First-principles data

r2SCAN+rVV10 run on hcp Cd [P63/mmc] (remark: doubtful) finished: average DOS within approximately ±0.2 eV of the Fermi level = 0.247 states/eV per atom, ⟨v_F⟩ = 13.26 10⁵ m/s
HSE06@PBE run on InGaSe2 [Cm] finished: calculated energy gap = 1.12 eV
DFT-r2SCAN run on ordered Ge0.25Si0.75 [R3m] finished: calculated energy gap = 0.74 eV
DFT-r2SCAN run on rock-salt BaS [Fm-3m], N substituting for S, 6.25% N finished: net spin magnetization integrated over the cell = 1 Bohr magnetons, largest single-site spin moment (m_max) = 0.931 Bohr magnetons
DFT-PBEsol run on PdSeS [P21/c], (001) facet, 5.8 Å film finished: surface energy per unit area = 0.41 J/m2
PET-OMAD-S (machine-learned potential) run on ordered BiSbSe0.5S0.5Te2 [Cm] finished: E_f = -0.22 eV atom⁻¹
DFT-PBE run on Zn5S3Se2 [R3m], (11-20) surface, 7.9 Å film finished: EA = 3.72 eV
r2SCAN+D4 run on BiSbTe3 [C2/m], ultrathin sheet, 2 layers finished: ionisation energy = 4.91 eV
PBE0@PBE run on cubic GaAs, (110) facet, 4.1 Å film finished: ionisation energy = 5.99 eV; vs experimental value: ionisation energy 5.4 eV (single crystal, (110) face, cleaved surface, photoelectric yield spectra)
vdW-DF-cx run on WNbSi4 [Cmmm], (100) facet, 6.9 Å film finished: average DOS within approximately ±0.2 eV of the Fermi level = 0.808 states/eV per atom
DFT-r2SCAN run on ordered TiSe0.5S0.5 [Imm2], (100) facet, 10.0 Å film finished: average DOS within approximately ±0.2 eV of the Fermi level = 0.546 states/eV per atom
DFT-PBE run on ordered Al0.5In0.5CuO2 [P-3m1], neutral vacancy on the Cu sublattice, 32-atom cell finished: average outward relaxation of the first-neighbor shell around the defect = 0.074 Å, max. displacement of host atoms = 0.092 Å
PBE+D3(BJ) run on HgCd5Se2Te4 [P3m1], Bi substituting for Se (site 2 of 2), 1 in 6 (remark: doubtful: the moment doesn't fit the electron count, so bands are partly filled on this k-mesh) finished: net spin magnetization integrated over the cell = 0.525 Bohr magnetons, largest single-site spin moment (m_max) = 0.084 Bohr magnetons
PET-OMat-S (machine-learned potential) run on RuTiTe [F-43m], (110) facet, 4.3 Å film finished: surface energy per unit area = 1.16 J/m2
r2SCAN+D3(BJ) run on HfSSe [P-3m1], neutral S vacancy, 24-atom cell finished: average outward relaxation of the first-neighbor shell around the defect = 0.080 Å, max. displacement of host atoms = 0.082 Å
PBE+D3(BJ) run on MoAsF [R3m] finished: VRH shear modulus G = 31.18 GPa, Young's modulus (Voigt–Reuss–Hill average) = 78.97 GPa, elastic stiffness c11 = 196.5 GPa, elastic stiffness c12 = 44.11 GPa, elastic stiffness c13 = 21.24 GPa